Simulation summary

| Formula | Functional | Result |
|---|---|---|
| Si hopping along Si¹⁺-O-C(for Si²⁺) at a Si(110)/SiO2 interface, model A (across 10: Si-O-Si 139°) | PET-MAD (a learned potential) | energy change in the hop -1.57 eV; migration barrier 0.28 eV |
| Ga-doped a-Ti₀.₅₀(Si,Ge)0.50/Si₀.₅Ge₀.₅ contact (sample 1, dopant on Ge site 4 in plane 4, with 2 Ge and 2 Si neighbors) | r²SCAN (VASP, relaxed) | segregation energy from the bulk -0.403 eV; shift of the electron barrier 0.818 eV; volume added by the dopant -0.975 Å³ |
| (11-24) ruthenium grain boundary in its second structural form | PET-MAD (a learned potential, grain ang: 19, relaxed ang: 14) | boundary energy 1.78 J/m²; excess volume 0.232 Å |
| O migration along the O–Si⁴⁺–O path at the Si(001)/SiO₂ interface under -1.5% strain (model B, around site 21, Si–O–Si angles 150° and 141°) | PET-MAD (a learned potential) | energy change in the hop 0.00928 eV; migration barrier 0.285 eV |
| In_Si defect coordinated to 2 Ge and 2 Si at site 1 in plane 1 of Si₀.₅Ge₀.₅/a-Ti₀.₅₀(Si,Ge)0.50 junction sample 7 | PET-MAD (a learned potential, unrelaxed) | segregation energy from the bulk -0.121 eV |
| silicon migration pathway O–Si(IV)–O at the interface between (001) silicon and SiO₂ (model A, around site 29, 148° and 165° Si–O–Si angles) | hybrid DFT (HSE06) | formation energy relative to the atom in crystalline Si 3.35 eV; energy change in the hop 1.43 eV |
| +6%-strained zinc (0001) surface with adsorbed O atoms | r²SCAN (our DFT code) | O adsorption energy at 1/4 ML -2.40 eV; O adsorption energy from 1/4 to 1/2 ML -2.11 eV; O adsorption energy from 1/2 to 1 ML 0.0384 eV; upright O vibration at 1/4 ML 347 cm⁻¹ |
| +0.5%-strained iron (110) surface with adsorbed O atoms | the mean of r²SCAN and BEEF-vdW | O adsorption energy at 1/4 ML -3.43 eV; O adsorption energy from 1/4 to 1/2 ML -2.28 eV; O adsorption energy from 1/2 to 1 ML -1.36 eV; change in work function at 1/4 ML 0.51 eV; upright O vibration at 1/4 ML 479 cm⁻¹; energy of swapping the top two layers under oxygen 0.00 eV/atom |
| (10-11) Ru GB with O solute in interstitial void 1 | LDA (CP2K, unrelaxed, basis: double-ζ polarised) | specific resistance 0.7078 fΩ m² |
| surface oxygen on a monolayer Mo film on W(110) after 3 × 10⁻⁶ Torr·s of O₂ at 300 K | PET-MAD (a learned potential) | adsorption energy of the last O atoms -4.26 eV; mean O adsorption energy -4.83 eV |
| (10-11) grain boundary in Ru with C at interstitial site 1, in a 2-fold supercell | PET-MAD (a learned potential) | segregation energy per defect -0.445 eV; boundary energy 0.128 J/m²; excess volume 0.238 Å |
| O₂ on the oxygen-precovered (111) surface of palladium (1/4 monolayer O) | r²SCAN (our DFT code) | O2 dissociation barrier 0.56 eV; O2 dissociative adsorption energy -1.34 eV; work function before O2 arrives 5.79 eV |
| Si₀.₅Ge₀.₅ contacted by an amorphous Ti₀.₃₃(Si,Ge)0.67 film containing arsenic on germanium site 5 (adjacent to 3 Ti, 2 Ge and 1 Si, sample 4) | r²SCAN (our DFT code, on VASP's structure) | segregation energy from the bulk -1.18 eV; shift of the electron barrier -0.0645 eV |
| formation of H₃C–CH(SH)–SiH₃ from CH(SH) and H₃C–SiH₃ by insertion | OrbMol (a learned potential, on PBE0 structures) | insertion barrier 34.18 kJ/mol; reaction energy -273.59 kJ/mol; singlet-triplet gap of the attacker 87.66 kJ/mol |
| P hopping along Si³⁺-O-Si⁴⁺ at a thick rough Si(001)/SiO2 interface, model E (across 7: Si-O-Si 129°) | PET-MAD (a learned potential) | formation energy relative to the atom in crystalline Si 3.52 eV; migration barrier 1.00 eV |
| +2%-strained vanadium (110) surface with adsorbed O atoms | the mean of r²SCAN and BEEF-vdW | O adsorption energy at 1/4 ML -5.22 eV; O adsorption energy from 1/4 to 1/2 ML -4.64 eV; O adsorption energy from 1/2 to 1 ML -3.78 eV; change in work function at 1/4 ML -0.14 eV; upright O vibration at 1/4 ML 498 cm⁻¹; energy of swapping the top two layers under oxygen 0.00 eV/atom |
| Mo Σ5(310) grain boundary with substitutional S at the tight site | r²SCAN (our DFT code, relaxing) | segregation energy per defect -2.78 eV; excess volume 0.790 Å; specific resistance 1.438 fΩ m² |
| formation of H₃Si–GeHF–NH₂ from GeHF and H₃Si–NH₂ by insertion | MP2 (Psi4) | binding energy of the complex 74.36 kJ/mol; insertion barrier 37.63 kJ/mol; reaction energy -85.43 kJ/mol |
| elementary sulfur diffusion step from O to O past Si⁴⁺ at the interface of SiO₂ with (001)-oriented silicon (structural model A, site 31, Si-O-Si bridges of 161° and 148°) | PET-MAD (a learned potential) | formation energy relative to the atom in crystalline Si 2.16 eV; migration barrier 0.359 eV |
| Σ5 twist (100) grain boundary in Co, second form, with B in hole 1 and S in hole 2 and B for its roomy atom | PET-OMATPES (a learned potential) | segregation energy per defect -1.64 eV; boundary energy -0.938 J/m²; excess volume 0.989 Å |
| O adlayer on a monolayer Be film on Ru(0001) under an imposed strain of +3% | PET-MAD (a learned potential) | O adsorption energy at 1/4 ML -6.25 eV; O adsorption energy from 1/4 to 1/2 ML -6.50 eV; O adsorption energy from 1/2 to 1 ML -6.88 eV; upright O vibration at 1/4 ML 399 cm⁻¹ |
| a (11-21) grain boundary in Ru with S in hole 1 and S for its roomy atom, in a 2-fold cell | PET-MAD (a learned potential) | segregation energy per defect -0.213 eV; boundary energy 0.52 J/m²; excess volume 0.597 Å |
| oxygen on a monolayer of Al on Pt(111) at -3.5% strain | PET-MAD (a learned potential) | O adsorption energy at 1/4 ML -5.38 eV; O adsorption energy from 1/4 to 1/2 ML -5.96 eV; O adsorption energy from 1/2 to 1 ML -6.29 eV; upright O vibration at 1/4 ML 484 cm⁻¹ |
| Mo Σ13(510) GB with the atom at its compressed site removed (2× supercell) | PET-MAD (a learned potential) | segregation energy per defect -0.424 eV; boundary energy 2.38 J/m²; excess volume 0.322 Å |
| Σ5(310) grain boundary in Cu with C at interstitial site 2, substitutional C at the expanded site and substitutional S at the compressed site | LDA (Quantum ESPRESSO, on a learned potential's structure) | segregation energy per defect -1.07 eV |
| Σ9(221) grain boundary in Cu with C in hole 1 and O in hole 3 and C for its roomy atom | PET-MAD (a learned potential) | segregation energy per defect -1.17 eV; boundary energy -2.06 J/m²; excess volume 1.11 Å |
| Ga-doped a-Ti₀.₅₀Si₀.₅₀/Si contact (wide sample 6, dopant on Si site 5 in plane 1, coordination: 1 Ti + 4 Si) | a tunnelling model on r²SCAN (VASP, relaxed) | log10 of the contact resistivity in Ω cm² -8.98 |
| O/Zr(0001) | r²SCAN (VASP) | O adsorption energy at 1/4 ML -6.20 eV; O adsorption energy from 1/4 to 1/2 ML -6.10 eV; O adsorption energy from 1/2 to 1 ML -5.58 eV; change in work function at 1/4 ML -0.15 eV; upright O vibration at 1/4 ML 415 cm⁻¹ |
| oxygen on a monolayer of Ru on Pt(111), after 30 L of O2 at 200 K | the mean of r²SCAN and BEEF-vdW | adsorption energy of the last O atoms -2.01 eV; mean O adsorption energy -2.54 eV |
| Li hopping along O-Si⁴⁺-O at a Si(001)/SiO2 interface, model B (around 28: Si-O-Si 153° and 134°) at -1.5% strain | HSE06 (CP2K, on relaxed structures, mesh: 3) | formation energy relative to the atom in crystalline Si -0.872 eV; energy change in the hop -0.104 eV |
| O/Ni(111) | BEEF-vdW (VASP) | O adsorption energy at 1/4 ML -2.18 eV; O adsorption energy from 1/4 to 1/2 ML -1.14 eV; change in work function at 1/4 ML 0.85 eV |
| Σ13(510) CSL boundary in Cu containing a substitutional S impurity on the crowded site and a vacancy on the spacious site | PET-MAD (a learned potential, grain ang: 18, relaxed ang: 13) | segregation energy per defect -0.359 eV; excess volume 1.04 Å |